Calculated properties

HSE06@PBE predicts that a sheet of In₂Ga₄Se₃S₃ has a calculated min. direct gap of 2.976 eV.
r2SCAN predicts that the cadmium mercury zinc sulfide CdHgZnS₃ [P3m1, No. 156] (-3.6% biaxial strain parallel to (0001)) has a calculated min. direct gap of 0.699 eV.
HSE06@PBE gives CdI2-type magnesium dibromide [P-3m1, No. 164] (+0.5% biaxial strain parallel to (0001)) a calculated min. direct gap of 5.482 eV. Experimentally, unstrained MgBr2 (P-3m1) has a band gap of 8.2 eV.
revPBE predicts that tripotassium orthovanadate [I-42m, No. 121] has a calculated min. direct gap of 3.874 eV.